Computed values

Crystal & Symmetry & Case & Method & Remark & Result & observed \\
\hline
Al2GaAs3 & Imm2 & (010) surface, 6.1 Å film & RPBE & - & EA 4.59 eV & - \\
(010) Ti$_{2}$NbCN$_{2}$ surface & No. 44 & 6.4 Å thick layer & r2SCAN & - & E$_{vac}$ − E$_{F}$ 3.11 eV & - \\
CuAgIn$_{2}$S$_{4}$ & No. 40 & - & PBE & doubtful: it includes the strain energy of another functional's geometry & mixing enthalpy with respect to Ama2 AgInS$_{2}$ and Ama2 CuInS$_{2}$ 12.01 meV/atom & - \\
LaScTe & No. 129 & - & MACE-MPA-0 (machine-learned potential) & - & E$_{form}$ -0.99 eV atom⁻¹ & - \\
AlCu & No. 187 & neutral Al-site vacancy (VAl), 36-atom host supercell & PBE & - & mean outward NN displacement Δr around the defect -0.033 Å; maximum atomic displacement in the host lattice 0.066 Å & - \\
calcite-type SrCO$_{3}$ & - & - & PBEsol & - & average ε$_{∞}$ 2.671; polarization-averaged long-wavelength refractive index 1.634; optical anisotropy Δn (n$_{e}$ − n$_{o}$) -0.175 & SrCO3 (Pnma): refractive index = 1.61 (at 589 nm); SrCO3 (strontianite, Pnma): size of the birefringence = 0.148 (at 589 nm) \\
LaMnRuSi2 & I-4m2 & - & PBEsol & - & E$_{form}$ -0.73 eV atom⁻¹ & - \\
Sb$_{2}$OTe$_{2}$ & No. 12 & - & PBE+D3(BJ) & - & cell volume per atom 26.3 Å³ per atom & - \\